Computed values

crystal	symmetry	system	theory	result	observed
Ca3YHf2As6	C2/m	-	r2SCAN	interband ε2 (0.5 eV) 13; interband ε2 (0.75 eV) 12; interband ε2 (1 eV) 6.3; interband ε2 (1.25 eV) 7.6; interband ε2 (1.5 eV) 14; interband ε2 (2 eV) 12	-
Hg6Ge2O7	C2/m, monoclinic	-	r2SCAN shifted to the HSE06 gap	refractive index at long wavelengths 2.30; electronic permittivity 5.28; refractive index at 589 nm 2.46; birefringence at long wavelengths 0.456; birefringence at 589 nm 0.554; onset of direct absorption at 1 per μm 2.87 eV	-
Cs2AgNbO4	I-4, tetragonal	-	r2SCAN	mean electron mass 0.65 m_e	-
Na2SrV3O9	P21/c, monoclinic	-	r2SCAN+U	nearest neighbours (V–O) 1.62 Å; nearest neighbours (Na–O) 2.40 Å; nearest neighbours (Sr–O) 2.57 Å	-
C12H16OSe2	P-1	-	r2SCAN+rVV10	electron mass (at 2° from b) 0.86 m_e; electron mass (at 23° from the normal to the bc plane) 11 m_e; electron mass (at 22° from [10−1]) 17 m_e	-
Sc5W2C7	Cmmm	-	r2SCAN	colour CIELAB (L*) 71; colour CIELAB (a*) -1; colour CIELAB (b*) -2; colour CIELAB (C*) 2	-
K2UTcO6	Fm-3m, cubic	-	r2SCAN shifted to the HSE06 gap	direct absorption at 589 nm 0.00 per μm; efficiency of an ideal solar cell 0.5 μm thick by direct absorption 8.4 %	-
VW4Mo3	Immm, orthorhombic	-	r2SCAN	states at the Fermi level per eV per atom of its element (V 3d) 0.57; states at the Fermi level per eV per atom of its element (W 5d) 0.32; states at the Fermi level per eV per atom of its element (Mo 4d) 0.34	-
RbPtPaSe3	Cmcm, orthorhombic	-	r2SCAN+rVV10	hole mass (along a) 0.58 m_e; hole mass (along c) 3.2 m_e	-
CoCu14In	Amm2, orthorhombic	-	r2SCAN	electrons per atom (filled shells, In 5p) 2.9; band centre from the Fermi level (filled shells, In 5p) -4.18 eV	-
Ba5GaI5	C2/m, monoclinic	-	r2SCAN+rVV10	states at the Fermi level 0.21 per eV per atom	-
K3ScP2	Ibam	-	r2SCAN+rVV10 shifted to the HSE06 gap	refractive index at 589 nm (along a) 2.56; refractive index at 589 nm (along b) 2.58; refractive index at 589 nm (along c) 2.84	-
Cs2K2CdSb2	R-3m, rhombohedral	-	r2SCAN+rVV10 shifted to the HSE06 gap	calculated onset above band gap 0.69 eV; onset of direct absorption at 10 per μm 2.26 eV; direct absorption at 589 nm 3.0 per μm; efficiency of an ideal solar cell 0.5 μm thick by direct absorption 15.3 %	-
Hf3TiN4	Pm-3m, cubic	-	r2SCAN	absorption of a small sphere in water (400 to 700 nm) 61 μm²/μm³; absorption of a small sphere in water (700 to 1350 nm) 1.5 μm²/μm³	-
LaRh	Pnma	-	r2SCAN	energy of formation -0.75 eV/atom	LaRh (Cmcm): formation enthalpy -113 kJ/mol (298 K, high temperature calorimetry)
C9H16B10O	P-1, triclinic	-	r2SCAN+rVV10	energy of formation -0.15 eV/atom	-
Co3OF5	P21, monoclinic	-	r2SCAN+U	mean Bader charge (Co) 1.63 e; mean Bader charge (O) -1.04 e; mean Bader charge (F) -0.77 e	-
FrGeH3	Pmn21, orthorhombic	-	r2SCAN+rVV10 shifted to the HSE06 gap	refractive index at long wavelengths 2.03; electronic permittivity 4.10; refractive index at 589 nm 2.15; birefringence at long wavelengths 0.023; birefringence at 589 nm 0.027; onset of direct absorption at 1 per μm 2.71 eV	-
Y4C2TeSe	P-6m2, hexagonal	-	r2SCAN	energy of formation -1.24 eV/atom	-
Li2Ca3Al	P-3m1, trigonal	-	r2SCAN	nearest neighbours (Li–Ca) 3.23 Å; nearest neighbours (Ca–Al) 3.29 Å	-
MoCr5	Cmmm, orthorhombic	-	r2SCAN	mean Bader charge (Mo) -0.42 e; mean Bader charge (Cr) 0.08 e	-
Ag8InGa4	C2/m, monoclinic	-	r2SCAN	mean Bader basin volume (Ag) 17.9 Å³; mean Bader basin volume (In) 19.2 Å³; mean Bader basin volume (Ga) 16.2 Å³	-
TaPdSe5	Cmcm, orthorhombic	-	HSE06	calculated band gap with spin-orbit coupling 0.00 eV	-
C6H9N3O2	P212121, orthorhombic	-	r2SCAN+rVV10	electrons per atom (filled shells, N 2p) 3.8; band centre from the valence band top (filled shells, N 2p) -5.72 eV	-
SrSnSe3	Pnma	-	HSE06	calculated least direct gap 1.10 eV; calculated band gap with spin-orbit coupling 0.67 eV; calculated least direct gap with spin-orbit coupling 1.07 eV	-
CsPt2B2	C2/m, monoclinic	-	r2SCAN	states at Fermi level with spin-orbit coupling 0.19 per eV per atom	-
LiHgAsCl6	C2, monoclinic	-	r2SCAN+rVV10	nearest neighbours (As–Cl) 2.27 Å; nearest neighbours (Hg–Cl) 2.35 Å; nearest neighbours (Li–Cl) 2.41 Å	-
Mg2Rh4SnGe	P4/mmm, tetragonal	119Sn Mössbauer spectrum	r2SCAN	isomer shift against CaSnO3 or SnO2 (Sn) 1.22 mm/s; quadrupole splitting (Sn) 0.00 mm/s; field gradient Vzz (Sn) 0.049 ×10²¹ V/m²; field gradient's asymmetry (Sn) 0.00	-
Pu2O(PO4)2	Cmce, orthorhombic	-	r2SCAN	energy above hull 0.0 meV/atom; cohesive energy 5.94 eV/atom; density 5.76 g/cm³; formation energy with spin-orbit coupling -2.976 eV/atom	-
Ti3Ni2Pd2P4	Pm, monoclinic	-	r2SCAN	electrons per atom (filled shells, P 3p) 3.8; band centre from the Fermi level (filled shells, P 3p) -4.67 eV	-
CoO2	Pbcn	-	r2SCAN+U	reflectance (450 nm) 31 %; reflectance (550 nm) 29 %; reflectance (633 nm) 35 %; reflectance (650 nm) 36 %	-
La5ScSe6	C2/m, monoclinic	-	r2SCAN+rVV10	band centre from the Fermi level (filled shells, Se 4p) -4.53 eV	-